- MoSi3C4 in P3m1: PBEsol (remark: without LO-TO splitting) top zone-centre optical mode 831 cm⁻¹